Computed values

PBE0-D4//rev-vdW-DF2 gives solid C6H18AsCl2NSi2 (SMILES C[Si](C)(C)N([As](Cl)Cl)[Si](C)(C)C) (molecular crystal in the P-1 structure, primitive cell of 2 formula units) (remark: the same calculation in rev-vdW-DF2 missed its lab check on differences between like compounds) a vibrationless sublimation energy Δ_subE at 0 K of 88.0 kJ/mol, a latent heat of sublimation at 298 K of 84.4 kJ/mol and a DFT-D4 dispersion term in the electronic sublimation energy of 95.5 kJ/mol. r²SCAN-D4//rev-vdW-DF2 gives the sublimation 1/2 Ga2(C7H16NO2)2(Me)4(s) → GaC9H22NO2(g) (C7H16NO2 has SMILES COCCNCC(C)(C)[O-]) (molecular crystal, space group P-1, Z = 2 in the primitive cell, hypothetical structure based on the Al analogue) (remark: the same calculation in rev-vdW-DF2 missed its lab check on differences between like compounds) a vibrationless sublimation energy Δ_subE at 0 K of 116.5 kJ/mol and a sublimation enthalpy at 298 K, estimated as the static lattice energy magnitude minus 2RT of 111.6 kJ/mol.